DFT results

Compound  Symmetry  System  Functional  Result
Te3Se4  C2/m  pressure: 3 GPa  rev-vdW-DF2  density of states within about 0.2 eV of the Fermi level 0.331 states/eV per atom
CaYPd2As2 (calcium yttrium palladium arsenide)  P-3m1  -  vdW-DF3-opt2  density of states within about 0.2 eV of the Fermi level 0.338 states/eV per atom
Ca2PtO4 (calcium platinum oxide)  Cmmm  -  r2SCAN  shear modulus (Hill average) 54.22 GPa; Young's modulus (Hill average) 139.1 GPa; Poisson's ratio (Hill average) 0.282; longitudinal speed of sound in a polycrystal 5.684 km/s; transverse speed of sound in a polycrystal 3.130 km/s
intermetallic RuCuCo  P3m1  -  PBEsol  density 10.32 g/cm³; mean distance to the nearest neighbour 2.515 Å; lattice constant a 2.597 Å; lattice constant c 12.32 Å; mean distance from the Cu site to its 12 nearest neighbours 2.570 Å